crystal; system; theory; remark; result
the reaction hfac* → CHC(CF3)O* + CF3CO* on Ir(100); hfac: hexafluoroacetylacetonate; harmonic transition-state theory on r2SCAN+rVV10//rev-vdW-DF2; the same calculation in rev-vdW-DF2 missed its lab check on barriers; "log10 of the forward rate coefficient in s⁻¹ at 200 °C 7.1; log10 of the forward rate coefficient in s⁻¹ at 300 °C 8.1; log10 of the forward rate coefficient in s⁻¹ at 400 °C 8.9; log10 of the reverse reaction rate per site in s⁻¹ at unit coverages and 300 °C 0.7"
the reaction AlH(CH3)2* → AlH(CH3)* + CH3* on Al-terminated RuAl(100) precovered with 14.9 Al per nm²; 1.07 nm² cell; harmonic transition-state theory on r2SCAN+rVV10//rev-vdW-DF2; "the same calculation in rev-vdW-DF2 missed its lab check on clean surfaces' barriers; the barrier may be too high, as the path starts above the reactants' lowest state; the layer is metastable; further bonds break past the saddle"; "log10 of the forward rate coefficient in s⁻¹ at 200 °C 7.9; log10 of the forward rate coefficient in s⁻¹ at 300 °C 8.6; log10 of the forward rate coefficient in s⁻¹ at 400 °C 9.1; log10 of the reverse reaction rate per site in s⁻¹ at unit coverages and 300 °C 6.2; log10 of the reactive uptake coefficient per gas-surface collision at T = 300 °C 0.0"